Simulation summary

crystal	case	theory	remark	valence band edge of the top half of the slab, referenced to the vacuum level [eV]	lowest unoccupied eigenvalue of the upper half of the slab, aligned to the vacuum level [eV]
tetragonal SrTiO3(001) (TiO2 termination), clean at the outset, after O→F exchange of 0.8 O per nm² with 2 F per O removed	periodic surface cell, 1.21 nm² in area	HSE06//r2SCAN+rVV10	-	-6.86	-3.76
Ge(100)-(2×1) passivated with one H per dimer atom (two per dimer) at an adsorbed HF coverage of 0.8 per nm²	periodic surface cell, 1.28 nm² in area	r2SCAN+rVV10	a rebuilt layer, which a real surface needn't reach; this method missed its lab check on level shifts	-5.21	-3.67
4H-SiC(000-1) with a full H monolayer on the surface C atoms, after 12.2 nm⁻² of the H have been replaced by Cl	periodic surface cell, 0.98 nm² in area	HSE06//r2SCAN+rVV10	a rebuilt layer, which a real surface needn't reach; on the hexagonally stacked one of this polytype's two terraces; r2SCAN+rVV10 missed its lab check on level shifts	-6.07	-3.81
initially bare α-quartz SiO2(0001), closed by siloxane bridges, after replacing 4.9 O per nm² by S	periodic surface cell, 1.44 nm² in area	HSE06//r2SCAN+rVV10	-	-7.26	-2.17
HCl/GeO2(110) (rutile, 3.7 molecules nm⁻² adsorbed on the clean surface)	periodic surface cell, 1.07 nm² in area	HSE06//r2SCAN+rVV10	sensitive to the slab's thickness	-8.40	-4.58
Cl/Si0.5Ge0.5(100)-p(2×2) (buckled dimers) at 6.5 Cl nm⁻², from the clean surface	periodic surface cell, 1.23 nm² in area	r2SCAN+rVV10	one random arrangement of the alloy; this method missed its lab check on level shifts	-6.29	-5.00
HCl-dosed β-Si3N4(10-10) with 4.5 nm⁻² NH2 and 4.5 nm⁻² NH, at HCl coverage 0.8 nm⁻²	periodic surface cell, 1.32 nm² in area	r2SCAN+rVV10	-	-5.02	-1.00
diamond(100)-(2×1), with one H on each dimer atom, after replacing 15.8 H per nm² by F	periodic surface cell, 1.01 nm² in area	r2SCAN+rVV10	this method missed its lab check on level shifts	-8.27	-3.26
GaAs(110) + 17.7 H/nm² (adsorbed on the bare surface)	periodic surface cell, 1.35 nm² in area	r2SCAN+rVV10	a rebuilt layer, which a real surface needn't reach; this method missed its lab check on level shifts	-4.83	-2.50
initially bare InP(110), after adsorbing 1.4 Br per nm²	1.47 nm² cell	r2SCAN+rVV10	this method missed its lab check on level shifts	-5.80	-4.33
clean hexagonal La2O3(0001) surface after substitution of 3.3 O nm⁻² by 2 Cl each	periodic surface cell, 1.20 nm² in area	r2SCAN+rVV10	a rebuilt layer, which a real surface needn't reach	-7.46	-3.72